Co in Fm-3m, interstitial C paired with interstitial H, supercell: 108 sites, separation: 4.98 Å, shared host neighbors: none, Co neighbors: 6 for C, 6 for H by r²SCAN => local magnetic moment on C 0.15 μ_B, local magnetic moment on H 0.02 μ_B